DFT results

At the PBEsol level, Cd2AlBiO6 in #146 shows a ΔHf of -1.53 eV per atom.